{"formula": "LiSiGeAs3", "sg": "Cc, monoclinic", "xc": "PET-MAD-S 1.6 (machine-learned potential)", "isotropic shear modulus μ (Hill approximation) [GPa]": 26.77, "VRH Young's modulus [GPa]": 68.04, "maximum phonon frequency at Γ (simulation cell) [cm-1]": 425.3, "mixing energy relative to LiGe2As3 and LiSi2As3 in the Imm2 structure [meV per atom]": -3.490, "VRH Poisson's ratio": 0.271, "longitudinal wave velocity of the polycrystalline aggregate [km/s]": 4.546}
{"formula": "Ga3Ag3Mg", "sg": "R-3m, rhombohedral", "xc": "PET-OMAD-S (machine-learned potential)", "isotropic shear modulus μ (Hill approximation) [GPa]": 14.10, "VRH Young's modulus [GPa]": 39.71, "stiffness matrix element C11 [GPa]": 97.54, "stiffness matrix element C12 [GPa]": 68.19, "stiffness matrix element C13 [GPa]": 49.54, "stiffness matrix element C33 [GPa]": 118.0}
{"formula": "Mo2V", "sg": "P2_1/m, monoclinic", "xc": "PET-OMAD-S (machine-learned potential)", "isotropic shear modulus μ (Hill approximation) [GPa]": 77.01, "VRH Young's modulus [GPa]": 208.0, "VRH Poisson's ratio": 0.351, "longitudinal wave velocity of the polycrystalline aggregate [km/s]": 6.017, "isotropic aggregate VS [km/s]": 2.885, "Debye temperature from elastic constants [K]": 395.8}
{"formula": "Ni5PdPt4", "sg": "P4/mmm, tetragonal", "xc": "MACE-MPA-0 (machine-learned potential)", "isotropic shear modulus μ (Hill approximation) [GPa]": 83.29, "VRH Young's modulus [GPa]": 221.2, "stiffness matrix element C11 [GPa]": 333.2, "stiffness matrix element C12 [GPa]": 134.8, "stiffness matrix element C13 [GPa]": 180.4, "stiffness matrix element C33 [GPa]": 268.4}